DFT results

Be2LiPH2 [P2_1/m, #11] / r²SCAN / principal component of the electric field gradient at the lithium site 0.082 ×10²¹ V/m² / quadrupole asymmetry parameter for lithium 0.85 / Li quadrupolar coupling constant C_Q (absolute value) 0.079 MHz / highest zero-field quadrupole resonance frequency of the Li nuclei 0.044 MHz / principal component of the electric field gradient at the beryllium site -0.21 ×10²¹ V/m² / quadrupole asymmetry parameter for beryllium 0.10
C12H10Cl2N2Zn [P-1, #2] / r2SCAN+rVV10 / number of electrons in occupied 2p states per C atom 2.8 / centroid of the occupied C 2p PDOS (E_VBM = 0) -4.90 eV / number of electrons in occupied 3p states per Cl atom 5.7 / centroid of the occupied Cl 3p PDOS (E_VBM = 0) -1.26 eV
Nb6Cu7 [R-3m] / r²SCAN / partial DOS of Nb 4d states at E_F per eV and Nb atom 1.01 / partial DOS of Cu 3d states at E_F per eV and Cu atom 0.20
lithium indium rhodium oxide (Li3In3RhO8) [R-3m, #166] / r2SCAN shifted to the HSE06 gap / computed E_onset − E_g 0.11 eV / photon energy at which the direct absorption coefficient reaches 10 μm⁻¹ 2.15 eV / α at 589 nm (direct transitions only) 5.7 per μm / theoretical maximum power conversion efficiency of a 0.5 μm thick solar cell from direct absorption 17.2 %
Sr3CuAu [C2/m] / r²SCAN / nearest-neighbour Cu–Cu distance 2.47 Å / shortest Sr–Cu distance 2.97 Å / shortest Sr–Au distance 3.21 Å
Mg2CuGeSe4 [I-42m, #121] / r2SCAN+rVV10 / enthalpy of formation -0.7 eV per atom
Ca2NiAuN [P4/mmm] / r²SCAN / enthalpy of formation -0.8 eV per atom
RbLaSiC4N8 [I-4, #82] / r²SCAN / valence-band separation E_v1 − E_v2 0.15 eV